Computed values

When In$_{2}$GaPAs$_{2}$ in I-4m2, no. 119 is calculated with MACE-MPA-0 (machine-learned potential), the Hill shear modulus is 25.89 GPa, the isotropic Young's modulus in the Voigt–Reuss–Hill (VRH) scheme is 67.91 GPa, the stiffness matrix element C11 is 101.0 GPa, the stiffness matrix element C12 is 27.89 GPa, the stiffness matrix element C13 is 50.86 GPa and the stiffness matrix element C33 is 78.62 GPa.
We ran HSE06 hybrid DFT on Nb$_{2}$AuAl$_{3}$ in R-3m, no. 166 (at the lattice parameters of Nb$_{2}$NiAl$_{3}$) and found that its Hill shear modulus is 146.8 GPa, its isotropic Young's modulus in the Voigt–Reuss–Hill (VRH) scheme is 363.6 GPa, its stiffness matrix element C11 is 395.3 GPa, its stiffness matrix element C12 is 112.4 GPa, its stiffness matrix element C13 is 148.6 GPa and its stiffness matrix element C33 is 498.7 GPa.
When Sr4ZnCdSn4O2S12 in P-4 is calculated with DFT (PBEsol), the Hill shear modulus is 19.24 GPa, the isotropic Young's modulus in the Voigt–Reuss–Hill (VRH) scheme is 50.22 GPa, the stiffness matrix element C11 is 69.79 GPa, the stiffness matrix element C12 is 34.93 GPa and the stiffness matrix element C13 is 24.68 GPa.
When La5As4P in I4/mmm is calculated with PET-OMat-S (machine-learned potential), the Hill shear modulus is 36.81 GPa, the isotropic Young's modulus in the Voigt–Reuss–Hill (VRH) scheme is 92.71 GPa, the stiffness matrix element C11 is 110.2 GPa, the stiffness matrix element C12 is 58.65 GPa, the stiffness matrix element C13 is 23.19 GPa and the stiffness matrix element C33 is 147.1 GPa.
When Au$_{8}$Ba$_{2}$Bi$_{3}$Sb in Pm, no. 6 is calculated with PET-MAD-S 1.6 (machine-learned potential) (remark: doubtful: it relaxed to a cell whose proportions differ from the given one's by over 8%), the Hill shear modulus is 12.93 GPa, the isotropic Young's modulus in the Voigt–Reuss–Hill (VRH) scheme is 35.72 GPa, the Poisson's ratio from the Hill-averaged bulk and shear moduli is 0.382, the longitudinal sound velocity v$_{l}$ (polycrystalline) is 2.386 km s⁻¹, the v$_{t}$ (polycrystal) is 1.044 km s⁻¹ and the Debye temperature Θ$_{D}$ from the average sound velocity is 118.5 K.
We ran PET-OMat-S (machine-learned potential) on ZnPt4Ni2Pd2 in Imm2 and found that its Hill shear modulus is 66.81 GPa, its isotropic Young's modulus in the Voigt–Reuss–Hill (VRH) scheme is 179.9 GPa, its Poisson's ratio from the Hill-averaged bulk and shear moduli is 0.347, its longitudinal sound velocity v$_{l}$ (polycrystalline) is 4.332 km s⁻¹, its v$_{t}$ (polycrystal) is 2.099 km s⁻¹ and its Debye temperature Θ$_{D}$ from the average sound velocity is 289.3 K.
We ran SevenNet-l3i5 (machine-learned potential) on Li$_{2}$SrCrO$_{4}$ in I-42m, no. 121 and found that its Hill shear modulus is 34.23 GPa, its isotropic Young's modulus in the Voigt–Reuss–Hill (VRH) scheme is 89.12 GPa, its stiffness matrix element C11 is 144.8 GPa, its stiffness matrix element C12 is 44.39 GPa, its stiffness matrix element C13 is 55.79 GPa and its stiffness matrix element C33 is 87.53 GPa.
We ran PET-OMAD-S (machine-learned potential) on Pb$_{4}$Sn$_{2}$Se$_{5}$Te in P3m1, no. 156 and found that its Hill shear modulus is 22.63 GPa, its isotropic Young's modulus in the Voigt–Reuss–Hill (VRH) scheme is 58.46 GPa, its stiffness matrix element C11 is 77.13 GPa, its stiffness matrix element C12 is 24.91 GPa, its stiffness matrix element C13 is 39.28 GPa and its stiffness matrix element C33 is 60.32 GPa.
When W$_{2}$Nb$_{3}$C$_{5}$ in R-3m, no. 166 is calculated with PET-OMAD-S (machine-learned potential), the Hill shear modulus is 132.2 GPa, the isotropic Young's modulus in the Voigt–Reuss–Hill (VRH) scheme is 346.2 GPa, the stiffness matrix element C11 is 471.5 GPa, the stiffness matrix element C12 is 201.6 GPa, the stiffness matrix element C13 is 237.5 GPa and the stiffness matrix element C33 is 430.6 GPa.
When PtNiCu$_{2}$Al$_{6}$ in P3m1, no. 156 is calculated with EAM (force field), the Hill shear modulus is 8.01 GPa, the isotropic Young's modulus in the Voigt–Reuss–Hill (VRH) scheme is 23.30 GPa, the stiffness matrix element C11 is 100.6 GPa, the stiffness matrix element C12 is 98.20 GPa, the stiffness matrix element C13 is 60.30 GPa and the stiffness matrix element C33 is 128.0 GPa.
We ran PET-MAD-S 1.6 (machine-learned potential) on Y4Ag3Cd in P4/mmm and found that its Hill shear modulus is 28.72 GPa, its isotropic Young's modulus in the Voigt–Reuss–Hill (VRH) scheme is 75.05 GPa, its stiffness matrix element C11 is 92.82 GPa, its stiffness matrix element C12 is 50.43 GPa, its stiffness matrix element C13 is 50.89 GPa and its stiffness matrix element C33 is 92.41 GPa.
We ran DFT (PBEsol) on KAgMnCl6 in P312 and found that its Hill shear modulus is 4.71 GPa, its isotropic Young's modulus in the Voigt–Reuss–Hill (VRH) scheme is 12.85 GPa, its stiffness matrix element C11 is 33.22 GPa, its stiffness matrix element C12 is 22.93 GPa, its stiffness matrix element C13 is 10.27 GPa and its stiffness matrix element C33 is 13.40 GPa.
When K$_{3}$Ag$_{2}$AuAs$_{2}$ in P2/c, no. 13 is calculated with PET-OMat-S (machine-learned potential), the Hill shear modulus is 8.77 GPa, the isotropic Young's modulus in the Voigt–Reuss–Hill (VRH) scheme is 23.27 GPa, the max. Γ phonon freq. (computed cell) is 222.4 1/cm, the energy relative to the ordered C2/m structure is -0.048 meV/atom, the Poisson's ratio from the Hill-averaged bulk and shear moduli is 0.326 and the longitudinal sound velocity v$_{l}$ (polycrystalline) is 2.641 km s⁻¹.
We ran PET-OMat-S (machine-learned potential) on SrFeSn$_{3}$ in I4mm, no. 107 and found that its Hill shear modulus is 21.23 GPa, its isotropic Young's modulus in the Voigt–Reuss–Hill (VRH) scheme is 56.36 GPa, its stiffness matrix element C11 is 95.51 GPa, its stiffness matrix element C12 is 30.10 GPa, its stiffness matrix element C13 is 39.31 GPa and its stiffness matrix element C33 is 81.97 GPa.
We ran PET-OMat-S (machine-learned potential) on Sr6AgPt in P3 and found that its Hill shear modulus is 10.11 GPa, its isotropic Young's modulus in the Voigt–Reuss–Hill (VRH) scheme is 25.44 GPa, its max. Γ phonon freq. (computed cell) is 136.6 1/cm, its energy relative to the ordered R-3 structure is 4.596 meV/atom, its Poisson's ratio from the Hill-averaged bulk and shear moduli is 0.257 and its longitudinal sound velocity v$_{l}$ (polycrystalline) is 2.850 km s⁻¹.
When LaFe$_{4}$Al$_{8}$ in I4/mmm, no. 139 (at 5 GPa) is calculated with MACE-MPA-0 (machine-learned potential), the Hill shear modulus is 79.65 GPa, the isotropic Young's modulus in the Voigt–Reuss–Hill (VRH) scheme is 198.5 GPa, the stiffness matrix element C11 is 268.7 GPa, the stiffness matrix element C12 is 31.99 GPa, the stiffness matrix element C13 is 67.44 GPa and the stiffness matrix element C33 is 312.1 GPa.